Simulation summary

Nd2O2Te in I4/mmm (evaluated at temperature T = 300 K) was studied in r²SCAN, where its heat-carrier mean free path (median) equals 15 nm, its median vg of heat-carrying phonons equals 2.3 km/s and its thermal-conductivity-weighted median phonon lifetime equals 8.2 ps.